Computed values

Ni6ZnGa (P4/mmm) by r2SCAN meta-GGA → ε2 at 0.5 eV excluding the intraband (Drude) term 38, ε2 at 0.75 eV excluding the intraband (Drude) term 66, ε2 at 1 eV excluding the intraband (Drude) term 64, ε2 at 1.25 eV excluding the intraband (Drude) term 44, ε2 at 1.5 eV excluding the intraband (Drude) term 37, ε2 at 2 eV excluding the intraband (Drude) term 22
AlB2-type gadolinium diboride by r2SCAN meta-GGA → ε2 at 0.5 eV excluding the intraband (Drude) term 0.44, ε2 at 0.75 eV excluding the intraband (Drude) term 0.92, ε2 at 1 eV excluding the intraband (Drude) term 2.0, ε2 at 1.25 eV excluding the intraband (Drude) term 3.2, ε2 at 1.5 eV excluding the intraband (Drude) term 5.4, ε2 at 2 eV excluding the intraband (Drude) term 10
CSc3Zn (Imma) by r2SCAN meta-GGA → ε2 at 0.5 eV excluding the intraband (Drude) term 20, ε2 at 0.75 eV excluding the intraband (Drude) term 13, ε2 at 1 eV excluding the intraband (Drude) term 17, ε2 at 1.25 eV excluding the intraband (Drude) term 18, ε2 at 1.5 eV excluding the intraband (Drude) term 18, ε2 at 2 eV excluding the intraband (Drude) term 14
As2BiSr2 (P4/mbm) by r²SCAN+rVV10 → ε2 at 3 eV excluding the intraband (Drude) term 6.7, ε2 at 5 eV excluding the intraband (Drude) term 8.3
O6RhSr2Zr (Fm-3m) by r2SCAN meta-GGA → ε2 at 0.5 eV excluding the intraband (Drude) term 1.1, ε2 at 0.75 eV excluding the intraband (Drude) term 0.22, ε2 at 1 eV excluding the intraband (Drude) term 0.06, ε2 at 1.25 eV excluding the intraband (Drude) term 0.02, ε2 at 1.5 eV excluding the intraband (Drude) term 0.02, ε2 at 2 eV excluding the intraband (Drude) term 0.28
Zr2WRu5B2 (P4/mbm) by r2SCAN meta-GGA → ε2 at 0.5 eV excluding the intraband (Drude) term 6.4, ε2 at 0.75 eV excluding the intraband (Drude) term 8.3, ε2 at 1 eV excluding the intraband (Drude) term 13, ε2 at 1.25 eV excluding the intraband (Drude) term 20, ε2 at 1.5 eV excluding the intraband (Drude) term 29, ε2 at 2 eV excluding the intraband (Drude) term 35
NiRu2Ga3 (P4/mmm) by r2SCAN meta-GGA → ε2 at 0.5 eV excluding the intraband (Drude) term 60, ε2 at 0.75 eV excluding the intraband (Drude) term 46, ε2 at 1 eV excluding the intraband (Drude) term 17, ε2 at 1.25 eV excluding the intraband (Drude) term 12, ε2 at 1.5 eV excluding the intraband (Drude) term 10, ε2 at 2 eV excluding the intraband (Drude) term 14
AuBaPRu (P4/nmm) by r2SCAN meta-GGA → ε2 at 0.5 eV excluding the intraband (Drude) term 26, ε2 at 0.75 eV excluding the intraband (Drude) term 40, ε2 at 1 eV excluding the intraband (Drude) term 24, ε2 at 1.25 eV excluding the intraband (Drude) term 13, ε2 at 1.5 eV excluding the intraband (Drude) term 11, ε2 at 2 eV excluding the intraband (Drude) term 13
Ga2HfRh5Y2 (P4/mbm) by r2SCAN meta-GGA → ε2 at 3 eV excluding the intraband (Drude) term 10, ε2 at 5 eV excluding the intraband (Drude) term 11
LaMg4Y (F-43m) by r2SCAN meta-GGA → ε2 at 0.5 eV excluding the intraband (Drude) term 111, ε2 at 0.75 eV excluding the intraband (Drude) term 64, ε2 at 1 eV excluding the intraband (Drude) term 42, ε2 at 1.25 eV excluding the intraband (Drude) term 30, ε2 at 1.5 eV excluding the intraband (Drude) term 16, ε2 at 2 eV excluding the intraband (Drude) term 16
LaPtAl (P-62m) by r2SCAN meta-GGA → ε2 at 3 eV excluding the intraband (Drude) term 10, ε2 at 5 eV excluding the intraband (Drude) term 9.0
AgAl9Ga2 (P4/mmm) by r2SCAN meta-GGA → ε2 at 0.5 eV excluding the intraband (Drude) term 238, ε2 at 0.75 eV excluding the intraband (Drude) term 121, ε2 at 1 eV excluding the intraband (Drude) term 69, ε2 at 1.25 eV excluding the intraband (Drude) term 39, ε2 at 1.5 eV excluding the intraband (Drude) term 29, ε2 at 2 eV excluding the intraband (Drude) term 15
CuIrMgTi (F-43m) by r2SCAN meta-GGA → ε2 at 3 eV excluding the intraband (Drude) term 18, ε2 at 5 eV excluding the intraband (Drude) term 9.6
primitive tetragonal B4LuRh4 by r2SCAN meta-GGA → ε2 at 3 eV excluding the intraband (Drude) term 17, ε2 at 5 eV excluding the intraband (Drude) term 8.3
Ru3Sc2Si4 (C2/c) by r2SCAN meta-GGA → ε2 at 0.5 eV excluding the intraband (Drude) term 21, ε2 at 0.75 eV excluding the intraband (Drude) term 13, ε2 at 1 eV excluding the intraband (Drude) term 16, ε2 at 1.25 eV excluding the intraband (Drude) term 17, ε2 at 1.5 eV excluding the intraband (Drude) term 20, ε2 at 2 eV excluding the intraband (Drude) term 22
CdCuPr (P-62m) by r2SCAN meta-GGA → ε2 at 0.5 eV excluding the intraband (Drude) term 89, ε2 at 0.75 eV excluding the intraband (Drude) term 50, ε2 at 1 eV excluding the intraband (Drude) term 35, ε2 at 1.25 eV excluding the intraband (Drude) term 18, ε2 at 1.5 eV excluding the intraband (Drude) term 17, ε2 at 2 eV excluding the intraband (Drude) term 19
Ag3Sn (Pmm2) by r2SCAN meta-GGA → ε2 at 3 eV excluding the intraband (Drude) term 8.2, ε2 at 5 eV excluding the intraband (Drude) term 4.1
CaGa3In (Pmn21) by r2SCAN meta-GGA → ε2 at 3 eV excluding the intraband (Drude) term 15, ε2 at 5 eV excluding the intraband (Drude) term 5.0
AgPd2Y4 (R-3m) by r2SCAN meta-GGA → ε2 at 0.5 eV excluding the intraband (Drude) term 102, ε2 at 0.75 eV excluding the intraband (Drude) term 56, ε2 at 1 eV excluding the intraband (Drude) term 27, ε2 at 1.25 eV excluding the intraband (Drude) term 16, ε2 at 1.5 eV excluding the intraband (Drude) term 12, ε2 at 2 eV excluding the intraband (Drude) term 7.6
Ga3HfRu4 (Pmmm) by r2SCAN meta-GGA → ε2 at 0.5 eV excluding the intraband (Drude) term 40, ε2 at 0.75 eV excluding the intraband (Drude) term 30, ε2 at 1 eV excluding the intraband (Drude) term 20, ε2 at 1.25 eV excluding the intraband (Drude) term 16, ε2 at 1.5 eV excluding the intraband (Drude) term 12, ε2 at 2 eV excluding the intraband (Drude) term 10
Al2Cu3Zr3 (P63/mcm) by r2SCAN meta-GGA → ε2 at 3 eV excluding the intraband (Drude) term 13, ε2 at 5 eV excluding the intraband (Drude) term 10
Mg2TaRh5B2 (P4/mbm) by r2SCAN meta-GGA → ε2 at 3 eV excluding the intraband (Drude) term 17, ε2 at 5 eV excluding the intraband (Drude) term 11
Cu3GaSn4Sr2 (P-4m2) by r2SCAN meta-GGA → ε2 at 3 eV excluding the intraband (Drude) term 16, ε2 at 5 eV excluding the intraband (Drude) term 6.1
Au2CNNb4 (P-3m1) by r2SCAN meta-GGA → ε2 at 3 eV excluding the intraband (Drude) term 18, ε2 at 5 eV excluding the intraband (Drude) term 8.9
AlCr4Nb (F-43m) by r2SCAN meta-GGA → ε2 at 0.5 eV excluding the intraband (Drude) term 23, ε2 at 0.75 eV excluding the intraband (Drude) term 56, ε2 at 1 eV excluding the intraband (Drude) term 49, ε2 at 1.25 eV excluding the intraband (Drude) term 57, ε2 at 1.5 eV excluding the intraband (Drude) term 63, ε2 at 2 eV excluding the intraband (Drude) term 33
La7Sr (Fm-3m) by r2SCAN meta-GGA → ε2 at 0.5 eV excluding the intraband (Drude) term 117, ε2 at 0.75 eV excluding the intraband (Drude) term 67, ε2 at 1 eV excluding the intraband (Drude) term 49, ε2 at 1.25 eV excluding the intraband (Drude) term 40, ε2 at 1.5 eV excluding the intraband (Drude) term 24, ε2 at 2 eV excluding the intraband (Drude) term 18
P4Re3 (C2/m) by r2SCAN meta-GGA → ε2 at 3 eV excluding the intraband (Drude) term 13, ε2 at 5 eV excluding the intraband (Drude) term 15
EuPt2 (Fd-3m) by r2SCAN meta-GGA → ε2 at 3 eV excluding the intraband (Drude) term 12, ε2 at 5 eV excluding the intraband (Drude) term 5.8
Li3Pt4Ti (I4/mmm) by r2SCAN meta-GGA → ε2 at 3 eV excluding the intraband (Drude) term 13, ε2 at 5 eV excluding the intraband (Drude) term 7.2
Ba3Pt2Sn3 (Cmcm) by r2SCAN meta-GGA → ε2 at 3 eV excluding the intraband (Drude) term 9.5, ε2 at 5 eV excluding the intraband (Drude) term 6.7
ScMgRh2 (P4/mmm) by r2SCAN meta-GGA → ε2 at 0.5 eV excluding the intraband (Drude) term 24, ε2 at 0.75 eV excluding the intraband (Drude) term 53, ε2 at 1 eV excluding the intraband (Drude) term 25, ε2 at 1.25 eV excluding the intraband (Drude) term 15, ε2 at 1.5 eV excluding the intraband (Drude) term 17, ε2 at 2 eV excluding the intraband (Drude) term 17
CoIr2Ge4 (C2/m) by r2SCAN meta-GGA → ε2 at 0.5 eV excluding the intraband (Drude) term 21, ε2 at 0.75 eV excluding the intraband (Drude) term 16, ε2 at 1 eV excluding the intraband (Drude) term 17, ε2 at 1.25 eV excluding the intraband (Drude) term 14, ε2 at 1.5 eV excluding the intraband (Drude) term 15, ε2 at 2 eV excluding the intraband (Drude) term 16